DFT results

Ru(cyclo[CCHCHCHCHCH]) adsorbed on Ru(10-11) | rev-vdW-DF2 | shortest bond between an Ru atom of the adsorbate and an Ru atom of the surface 2.38 Å | smallest bond length between C of the adsorbate and Ru of the surface 2.16 Å | internal Ru-C bond length of the adsorbate 2.03 Å | longest intra-adsorbate C-C bond length 1.46 Å